Calculated properties

BN (F$\bar{4}$3m), 1/2[1$\bar{1}$0](110) slip
functional: PBEsol on r²SCAN geometries
remark: not checked against measurements; the true top may lie between two points
unstable stacking fault energy γ$_{usf}$ with in-plane relaxation also allowed: 6236 mJ/m²

SrOs$_2$P$_2$ (I4/mmm), r²SCAN geometry
functional: LAK
a-axis ρ₀λ figure of merit in the constant-mean-free-path approximation: 17.4 ×10⁻¹⁶ Ω m²
ρ₀λ product along c (constant mean free path approximation): 28.9 ×10⁻¹⁶ Ω m²
resistivity-mean free path product ρλ in the constant-λ approximation (from the orientationally averaged conductivity): 20.1 ×10⁻¹⁶ Ω m²

HfAl (Cmcm), Al_Hf-V_Hf pair
functional: RPBE + transition-state theory with r²SCAN vibrations
remark: the same calculation in r2SCAN missed its lab check on diffusion in compounds; its lowest form is Al vacancy plus 2 × Al on Hf's site; a lower path may exist
lg D of the migrating defect in the [001] direction (c axis), D in cm² s⁻¹, 300 °C: -17.6

interstitial H in amorphous In-Ga-Zn oxide (In:Ga:Zn = 5:1:3)
functional: HSE06 + transition-state theory with r²SCAN prefactors
remark: a learned potential made the glass; the activation energy is too high, to judge by measurements
sample-to-sample standard deviation of the diffusion activation energy, charge +1, 100–400 °C: 0.22 eV

one Mg atom filling a single Ir vacancy 0.6 Å beneath the Si-terminated (011) facet of IrSi, lattice parameters b < a < c, Mg moves off the lattice site on relaxation
functional: BEEF-vdW on rescaled rev-vdW-DF2 geometries
remark: the same calculation in rev-vdW-DF2 missed its lab check on pure metals
substitution energy of Mg for Ir relative to bulk Mg and bulk Ir: 0.34 eV
segregation energy relative to the equivalent site 3.5 Å below the surface (negative if this site is favored): -0.41 eV

Mn substituting for Ti at the (011) twin boundary in C54 TiSi$_2$, solute coverage 3.53 nm⁻², axes a < b < c
functional: PBEsol + Landauer transport
remark: the same calculation in r2SCAN missed its lab check on pure metals' clean boundaries; the solute hardly binds there; the solute's site lies off the boundary plane; what a magnetic solute adds depends strongly on the functional; the functionals differ on the solute's moment; may not be converged; its magnetic state is unsure
RA of the spin-up channel alone: 4.33 fΩ m²
specific resistance, ↓ spin channel only: 4.27 fΩ m²

Y,Nb-codoped polar orthorhombic ZrO$_2$ (Pca2₁) with 6.25% Y and 6.25% Nb on the cation sites, (001) film, ε$_{xx}$ = ε$_{yy}$ = -2%, single SQS cell (Zr$_{28}$Y$_2$Nb$_2$O$_{64}$)
functional: r²SCAN+rVV10
volume per cation site: 33.14 Å^3
mean polar displacement of the anions from their fluorite sites: 0.303 Å
average in-plane normal stress, (σ$_1$ + σ$_2$)/2, tension positive: -9.5 GPa

thermal ALD of Mo on Mo(321) from MoCp(CO)2(NO), then H2, doses: 10 Pa for 2 s then 100 Pa for 10 s, with 5 s purges
functional: a mean-field microkinetic model on optB88-vdW//rev-vdW-DF2 (worse than guessing on published processes)
remark: this model missed its lab check; every site acts as a step edge in the model; the model has no sink for the precursor's carbon, so any that stays limits growth; saturation is unsure, as dense layers rebuild the surface; no growth of Mo, with solid C favoured; that may be false, as this functional puts deposition too far uphill; not yet steady
net growth per cycle (GPC) of Mo at 100 °C: 0.00 atoms/nm²